* amorphous InGaZnO₄ quenched at 270 K/ps, Zn atom (with a share of the trapped electrons; neighbours O at 1.93, 1.95 and 2.01 Å; nearest metal Zn at 2.62 Å; 4.1 Å from the defect) at interstitial H (charge -1; as a hydroxyl; nearest metals Zn at 2.5 Å, Ga at 2.6 Å, Zn at 2.6 Å, Ga at 2.8 Å and In at 2.8 Å): LAK on r²SCAN geometries (remark: such values missed their lab check; a learned potential made the glass; it may ionize in a larger cell; metals trap two of the electrons, and in HSE06 such forms are almost never as stable as charge +1) ⁶⁷Zn NMR quadrupolar coupling parameter C_Q 20.4 MHz, EFG asymmetry parameter η 0.26